Simulation summary

compound, symmetry, case, functional, result
Na2Ta2S5O, I4/mmm, -, DFT-PBE, volume 20.4 Å^3/atom
zinc-blende GeC, F-43m, "V_C⁰, periodic cell with 32 atoms", DFT-r2SCAN, largest on-site spin moment 0.186 Bohr magnetons